Calculated properties

We ran DFT (r2SCAN) on AuCuS$_{3}$Se [P2$_{1}$/m] and found that its highest polar LO phonon frequency is 443 cm^-1.